According to DFT (r2SCAN), diffusion of carbon in bulk molybdenum (remark: this method missed its lab check) has an activation energy including any defect formation of 1.32 eV.